Simulation summary

We ran DFT-PBEsol on hexagonal ZrPo (space group P63/mmc) and found that its ⟨vF⟩ is 1.761 10⁵ m/s.
We ran WC on tetragonal ScRhPtSn (space group I-4m2) and found that its ⟨vF⟩ is 2.820 10⁵ m/s.
We ran DFT-r2SCAN on RuGe (space group P63/mmc) (started as NiAs type) (remark: doubtful) and found that its ⟨vF⟩ is 2.041 10⁵ m/s.
We ran SG4 on orthorhombic V2Cu (space group Fmmm) (+2.4% equibiaxial strain in (001)) and found that its ⟨vF⟩ is 3.154 10⁵ m/s, its strain energy is 10.73 meV atom⁻¹ and its mean in-plane stress (negative in compression) is 5.763 GPa.